Computed values

r²SCAN+SOC gives SrPt3P (space group I4mm) (in the CaPt3P lattice) an average DOS within approximately ±0.2 eV of the Fermi level of 0.564 states/eV per atom.